Calculated properties

- orthorhombic TaScP (Pnma): r²SCAN (remark: without LO-TO splitting) highest zone-center phonon 367 cm-1
- monoclinic SnTeSe (C2/m): r²SCAN+rVV10 (remark: without LO-TO splitting) highest zone-center phonon 219 cm-1